Simulation summary

Pt2AgGe4 (space group C2/m, monoclinic) | DFT-r2SCAN | N(E_F) 0.33 per eV per atom
TiRhIrGa (space group F-43m) | DFT-r2SCAN | N(E_F) 0.44 per eV per atom
MgAg4Al2 (space group R-3m) | DFT-r2SCAN | N(E_F) 0.26 per eV per atom
Er2Mg (space group I4/mmm, tetragonal) | DFT-r2SCAN | N(E_F) 0.71 per eV per atom